DFT results

Pd4PtSn10 intermetallic [R-3m]; r²SCAN; unscreened plasma energy of free electrons 5.95 eV; least unscreened plasma energy over polarisations 5.59 eV; lowest plasmon 13.35 eV; plasmonic quality −ε1/ε2 at 633 nm 0.14; sunlight absorbed by an opaque piece 34 %; daylight through a 10 nm film 16 %